Simulation summary

[r2SCAN meta-GGA] LiUO2(BO3) (space group P2_1/c, monoclinic), evaluated at temperature T = 300 K: median speed (heat carriers along the best direction) = 1.9 km/s, median lifetime (heat carriers along the best direction) = 8.2 ps
[r²SCAN+U] GaVO3 (space group Cmcm, orthorhombic), evaluated at temperature T = 300 K: median speed (heat carriers along the worst direction) = 3.2 km/s, median lifetime (heat carriers along the worst direction) = 10 ps
[r²SCAN+rVV10] K2Li2USe4 (space group C2/m, monoclinic), evaluated at temperature T = 300 K: median speed (heat carriers along the best direction) = 1.4 km/s, median lifetime (heat carriers along the best direction) = 9.1 ps
[r²SCAN+rVV10] In4Se3S (space group P63mc), at 600 K: median speed (heat carriers along the worst direction) = 1.2 km/s, median lifetime (heat carriers along the worst direction) = 39 ps
[r²SCAN+rVV10] Al2Se3 (space group Imm2), at 300 K: median speed (heat carriers along the worst direction) = 1.5 km/s, median lifetime (heat carriers along the worst direction) = 27 ps
[r2SCAN meta-GGA] Ca3AlAs3 (space group Pnma, orthorhombic), evaluated at temperature T = 300 K: median speed (heat carriers along the best direction) = 1.8 km/s, median lifetime (heat carriers along the best direction) = 6.0 ps
[r²SCAN+rVV10] BiInS3 (space group Pnma, orthorhombic), evaluated at temperature T = 300 K: median speed (heat carriers along the best direction) = 1.3 km/s, median lifetime (heat carriers along the best direction) = 9.1 ps
[r2SCAN meta-GGA] Ca2Zn2P3 (space group C2/m, monoclinic), evaluated at temperature T = 300 K: median speed (heat carriers along the best direction) = 2.0 km/s, median lifetime (heat carriers along the best direction) = 6.7 ps
[r2SCAN meta-GGA] V2AlC MAX phase (space group P63/mmc), at 600 K: median speed (heat carriers along the worst direction) = 2.2 km/s, median lifetime (heat carriers along the worst direction) = 8.4 ps
[r²SCAN+rVV10] In2TeSe (space group P-6m2, hexagonal), evaluated at temperature T = 300 K: median speed (heat carriers along the worst direction) = 0.89 km/s, median lifetime (heat carriers along the worst direction) = 76 ps
[r2SCAN meta-GGA] TlPt2Se3 (space group P-3m1, trigonal), evaluated at temperature T = 600 K: median speed (heat carriers along the best direction) = 1.3 km/s, median lifetime (heat carriers along the best direction) = 10 ps
[r²SCAN+rVV10] AgIn3P2Te2 (space group P-4m2, tetragonal), evaluated at temperature T = 300 K: median speed (heat carriers along the worst direction) = 1.6 km/s, median lifetime (heat carriers along the worst direction) = 20 ps
[r²SCAN+U] ZnMnSi2O6 (space group C2/c, monoclinic), evaluated at temperature T = 600 K: median speed (heat carriers along the best direction) = 2.7 km/s, median lifetime (heat carriers along the best direction) = 1.4 ps
[r²SCAN+rVV10] Ge3SeS2 (space group P21/m), at 300 K: median speed (heat carriers along the best direction) = 1.7 km/s, median lifetime (heat carriers along the best direction) = 4.7 ps
[r2SCAN meta-GGA] palladium selenite (space group Pnma, orthorhombic), evaluated at temperature T = 600 K: median speed (heat carriers along the best direction) = 2.2 km/s, median lifetime (heat carriers along the best direction) = 5.3 ps
[r²SCAN+rVV10] NaAlTe2 (space group I4/mcm, tetragonal), evaluated at temperature T = 300 K: median speed (heat carriers along the best direction) = 1.7 km/s, median lifetime (heat carriers along the best direction) = 3.2 ps